Simulation summary

| Compound | Case | Functional | Quadrupole coupling eQVzz/h of ²⁷Al [MHz] | Net spin on the atom (in its Voronoi cell) [electrons] |
|---|---|---|---|---|
| α-Al$_{2}$O$_{3}$ | Ca$_{Al}$–Zr$_{Al}$ complex, charge +1, spin 1/2, about C1 symmetry, nucleus: Al with 6 O at 1.79 to 2.19 Å, 2.19 Å from the atom with the most spin | PBEsol on HSE06 geometries | -6.96 | -0.002 |